| formula | symmetry | experiment | functional | ΔEf [eV per atom] |
|---|---|---|---|---|
| NiP | Cmcm | - | r2SCAN | -0.17 |
| TcAs | P213 | - | r2SCAN | -0.22 |
| V₂Ta₃Si₃C | P6₃/mcm | - | r2SCAN | -0.70 |
| Ru₃MnTl₄O₁₄ | R-3m | - | r2SCAN | -1.15 |
| Co4Be5Ge | R-3m | - | r2SCAN | -0.17 |
| SnK₄O | F-43m | - | r2SCAN | -0.63 |
| GaIn₅Rh₃Te | Fmm2 | - | r2SCAN | -0.44 |
| ScNa₃Ge₂Se₆ | C2 | - | r²SCAN+rVV10 | -1.09 |
| SiP₂O₇ | P6₃/m | - | r²SCAN+rVV10 | -2.54 |
| 14H-SiC | P3m1 | SiC (β, cubic, F-43m): formation enthalpy = -65.3 kJ/mol (298 K) | r2SCAN | -0.30 |
| RbNb3O7(O2) | C2/m | - | HSE06 | -2.43 |
| Al2S3 | R-3c | Al2S3 (P61): formation enthalpy = -172.9 kcal/mol (298 K, combustion microbomb calorimetry) | r2SCAN | -1.21 |
| Al₂Ca₂SiO₇ | P2₁ | Al2Ca2SiO7 (gehlenite, P-421m): formation enthalpy = -3981.7 kJ/mol (298.15 K) | r2SCAN | -3.32 |
| AlMn₄Cu₇PbGe₃Se₁₆ | P1 | - | r2SCAN | -0.49 |
| LiB₂₈N₂₈ | P-1 | - | r²SCAN+D4 | -1.35 |
| CaAu2F12 | P-4m2 | - | r²SCAN+rVV10 | -1.66 |